trigonal ordered Hg0.25Zn0.75S in P3m1, (0001) plane strained biaxially by -1% | r²SCAN | strain perpendicular to the (0001) plane: 0.673 %
Hg2Cd4S3Se3 in P3m1, +0.8% biaxial strain in the (0001) plane | HSE | strain perpendicular to the (0001) plane: -0.667 %
rhombohedral Ga2Al2N3P in R3m, (0001) plane strained biaxially by -1% | r²SCAN | strain perpendicular to the (0001) plane: 0.430 %
trigonal Sr3Ga3Ge2TaO14 in P321, (0001) plane strained biaxially by +1% | HSE | strain perpendicular to the (0001) plane: -0.726 %
rhombohedral Sn2Ge5Se7 in R-3m, (0001) plane strained biaxially by +1.5% | r²SCAN | strain perpendicular to the (0001) plane: -1.282 %
In3Al2N2P3 in R3m, -1% biaxial strain in the (0001) plane | r²SCAN | strain perpendicular to the (0001) plane: 0.553 %
rhombohedral HfNb2Si2C5 in R3m, (0001) plane strained biaxially by -1.5% | r²SCAN | strain perpendicular to the (0001) plane: 0.987 %
trigonal ordered Cd0.5Hg0.5S0.5Se0.5 in P3m1, (0001) plane strained biaxially by -0.8% | r²SCAN | strain perpendicular to the (0001) plane: 0.741 %
Ta7Cu6 in R-3m, +0.5% biaxial strain in the (0001) plane | r²SCAN | strain perpendicular to the (0001) plane: -0.371 %
Al6Te2Se3S in P3m1, -2% biaxial strain in the (0001) plane | HSE06+D3 | strain perpendicular to the (0001) plane: 1.143 %
trigonal In2AlAs2Sb in P-3m1, (0001) plane strained biaxially by -1% | r²SCAN | strain perpendicular to the (0001) plane: 0.965 %
SnPt3Te8 in P-3m1, +2% biaxial strain in the (0001) plane | r2SCAN+D3(BJ) | strain perpendicular to the (0001) plane: -2.393 %
trigonal MgLaNi2Ga2 in P-3m1, (0001) plane strained biaxially by +0.8% | r²SCAN | strain perpendicular to the (0001) plane: -0.473 %
trigonal TiW2CrN4 in P3m1, (0001) plane strained biaxially by -3.6% | r²SCAN | strain perpendicular to the (0001) plane: 1.709 %
trigonal ordered WS0.5SeTe0.5 in P3m1, (0001) plane strained biaxially by +0.8% | HSE06+D3 | strain perpendicular to the (0001) plane: -0.283 %
trigonal CdZn5Se4Te2 in P31m, (0001) plane strained biaxially by +1.6% | HSE | strain perpendicular to the (0001) plane: -0.945 %